First-principles data

Formula  Space group  System  Method  Remark  Energy relative to the P1 order with 100% unlike pairs [meV/atom]
triclinic Al1 Ga1 Mg1 S1 Se2 Te1  P1  P1 ordering, 67% unlike pairs  mBEEF  doubtful: it includes the strain energy of another functional's geometry  2.077
triclinic Cd1 Hg1 O6 V2  P1  P1 ordering, 50% unlike pairs  r²SCAN  doubtful: it includes the strain energy of another functional's geometry  25.13